formula  symmetry  theory  MLIP equilibrium volume V_0 [Å^3/atom]  formation energy (MLIP relaxation, no DFT) [eV/atom]  energy above hull after MLIP-only relaxation [meV per atom]
LaAlIrO6  Cm  a learned potential, which relaxed it where DFT didn't  11.83  -2.175  214
CsAlGeO4  C2  a learned potential, which relaxed it where DFT didn't  17.72  -2.525  112
Ba2Cu3O5  P-62m  the learned potential PET-MAD, at its own relaxed structure and not DFT's  16.15  -1.505  141
Na2Fe5S8  P-4  a learned potential, which relaxed it where DFT didn't  22.00  -0.564  162